Calculated properties

compound	space group	case	method	remark	result
η-AuSn4	Ccce	(001) surface, 6.5 Å film	r²SCAN	-	electron work function 4.1 eV
CdZn4S4Se	R3m	-	PBEsol	-	cell length a 3.882 angstrom; cell length c 47.91 angstrom; ρ_calc 4.631 g/cm³; average nearest-neighbor distance 2.347 angstrom; minimum distance between any two atoms 2.309 angstrom
HfZr2Ti2N5	Immm	-	LDA	doubtful: it includes the strain energy of another functional's geometry	ΔH_mix relative to HfZr4N5 (Immm) and HfTi4N5 (Immm) 37.07 meV/atom
Li2MnFeAs2O8	Pmc21	-	WC	not the ground state; doubtful: the gap is so narrow that the bands may be crossed or inverted	computed energy gap 0.0 eV
Ru2Pt	Immm	(001) facet, 8.3-Å-thick slab	LDA	doubtful: it includes the strain energy of another functional's geometry	surface energy γ 3.8 J m-2
ScGa3Al2N6	Cm	C-for-N substitution (next to 2 Ga and 2 Sc), 5.56% C doping	r²SCAN	-	total spin magnetic moment of the cell 0.999 μ_B; largest local spin magnetic moment μ_spin 0.390 μ_B
Cd2ZnS3	Imm2	-	r2SCAN+D4	-	computed maximum gap around the Fermi energy 1.770 eV; computed electronic gap between occupied and empty levels 1.770 eV
Rh	Fm-3m	(111) surface, 11.1 Å film	PBEsol	-	DOS within ~0.2 eV of E_F 1.635 states/eV per atom
InGaAl2N4	Cm	C-for-N substitution (site 1 of 8), 1-in-16 replacement	PBEsol	-	computed maximum gap around the Fermi energy 1.576 eV; computed electronic gap between occupied and empty levels 0.000 eV
Zr2CS MAX phase	-	B-for-C substitution, 1-in-8 replacement	LDA	-	DOS within ~0.4 eV of E_F 0.211 states/eV per atom
Co3Ir	Pm-3m	-	PBEsol	-	ρ_calc 13.70 g/cm³; average nearest-neighbor distance 2.510 angstrom; cell length a 3.550 angstrom; mean bond length at the Ir site for 12-fold coordination 2.510 angstrom; mean bond length at the Co site for 12-fold coordination 2.510 angstrom
ordered Mg0.6Zn0.4O	Immm	(001) facet, 15.0-Å-thick slab	PBE+D3(BJ)	-	IP 4.3 eV